Computed values

With PET-OMat-S (machine-learned potential), we obtain for cubic MoGe [Pm-3m] (using the MoSi cell parameters) (remark: without LO-TO splitting) a top optical phonon of 232 cm⁻¹. Calculations on tetragonal Na2GeN2 [I4/mmm] (+0.75% isotropic strain within the (100) plane) with r2SCAN (remark: without LO-TO splitting) yield a top optical phonon of 971 cm⁻¹. Calculations on rocksalt stannous selenide (uniaxially strained by -1.2% along [110]) with LDA (remark: doubtful; without LO-TO splitting) yield a top optical phonon of 52 cm⁻¹. Calculations on tetragonal B2NP [P-4m2] (at p = 8 GPa) with r2SCAN (remark: without LO-TO splitting) yield a top optical phonon of 948 cm⁻¹. Calculations on orthorhombic ordered Al0.5In0.5Sc [Cmcm] with PET-OMAD-S (machine-learned potential) (remark: doubtful: it relaxed to a cell whose proportions differ from the given one's by over 8%; without LO-TO splitting) yield a top optical phonon of 303 cm⁻¹. With r2SCAN, we obtain for tetragonal ordered Cd0.2Mg0.8S0.8Se0.2 [I-4m2] (remark: without LO-TO splitting) a top optical phonon of 401 cm⁻¹. With r2SCAN+rVV10, we obtain for trigonal ordered Ti0.25Zr0.75S1.25Se0.75 [P3m1] (remark: without LO-TO splitting) a top optical phonon of 354 cm⁻¹. Calculations on cubic NaCaIrH6 [F-43m] with PBEsol (remark: without LO-TO splitting) yield a top optical phonon of 2046 cm⁻¹. Calculations on tetragonal LaCu2BiO2Se2 [P4mm] (+1.5% isotropic strain within the (100) plane) with r2SCAN (remark: without LO-TO splitting) yield a top optical phonon of 425 cm⁻¹. With PBEsol, we obtain for trigonal TlHgInCl6 [P312] (remark: without LO-TO splitting) a top optical phonon of 258 cm⁻¹. Calculations on Ce2N2Se [P-3m1] with r2SCAN (remark: without LO-TO splitting) yield a top optical phonon of 468 cm⁻¹. With r2SCAN, we obtain for tetragonal BaCo2Sb2 [I4/mmm] (remark: without LO-TO splitting) a top optical phonon of 226 cm⁻¹. With PET-OMAD-S (machine-learned potential), we obtain for rhombohedral Sb3AlPAs3 [R3m] (remark: doubtful: it relaxed to a cell whose proportions differ from the given one's by over 8%; without LO-TO splitting) a top optical phonon of 391 cm⁻¹. With PBEsol, we obtain for tetragonal Sc3Ni2Zn [P4/mmm] (remark: without LO-TO splitting) a top optical phonon of 271 cm⁻¹. With HSE06, we obtain for tetragonal Pt3Cu [I4/mmm] (using the Co3Cu cell parameters) (remark: without LO-TO splitting) a top optical phonon of 302 cm⁻¹. Calculations on tetragonal W2SiP [P4mm] with PET-OMat-S (machine-learned potential) (remark: without LO-TO splitting) yield a top optical phonon of 371 cm⁻¹. Calculations on monoclinic Hf2PtSe3Te3 [Cm] (uniaxially strained by -3% along [010]) with r2SCAN+D3(BJ) (remark: without LO-TO splitting) yield a top optical phonon of 222 cm⁻¹. Calculations on monoclinic Zn3Hg3Se2S4 [Cm] with PET-MAD-S 1.6 (machine-learned potential) (remark: without LO-TO splitting) yield a top optical phonon of 312 cm⁻¹. Calculations on CaAl4As4Se [R3m] with PET-OMat-S (machine-learned potential) (remark: without LO-TO splitting) yield a top optical phonon of 384 cm⁻¹. Calculations on orthorhombic Sc2ZrN [Immm] with PBEsol (remark: without LO-TO splitting) yield a top optical phonon of 508 cm⁻¹. Calculations on trigonal Nb2TiSiC4 [P3m1] with PBEsol (remark: without LO-TO splitting) yield a top optical phonon of 703 cm⁻¹. With PET-OMAD-S (machine-learned potential), we obtain for tetragonal ordered Rb2Te0.5Se0.5 [P4/mmm] (remark: without LO-TO splitting) a top optical phonon of 96 cm⁻¹. With PBEsol, we obtain for monoclinic RbSbO2 [C2/c] (remark: without LO-TO splitting) a top optical phonon of 604 cm⁻¹. With PBEsol+D3(BJ), we obtain for α-beryllium monoxide (shear strain of +6.75% between the [1-100] and [11-20] directions) (remark: without LO-TO splitting) a top optical phonon of 885 cm⁻¹. When unstrained BeO (bromellite, P63mc) is measured, the highest zone-centre phonon is 1097 cm⁻¹ (Raman).